DFT results

crystal	space group	theory	volume per atom [Å³/atom]
platinum zinc lead antimonide (Pt6Zn2PbSb3)	Pm, no. 6	GGA-PBEsol	19.2